First-principles data

compound; space group; system; theory; remark; surface energy γ [J m-2]
CrTiNb8O7; P4/mmm; (001)-oriented surface, NM calculation; DFT (PBEsol); -; 1.29
TiCrAs; P-62m; (20-21) surface, no spin; DFT (PBEsol); -; 2.08
Zr4PtSi4; Amm2; (311)-oriented surface; r2SCAN meta-GGA; -; 1.95
Sr2Tc3O8; Cmmm; (100) surface; r2SCAN meta-GGA; may be polar; 1.31
Ba(O2)Cl; P-4m2; (112)-oriented surface; r2SCAN meta-GGA; -; 0.12
CsAgMoS4; I-4; (110) surface; r²SCAN+rVV10; -; 0.28
GaCl3; R-3c; (11-20) surface; r2SCAN meta-GGA; may be polar; 0.16
B4C; Cmc21; (130)-oriented surface; r2SCAN meta-GGA; -; 3.17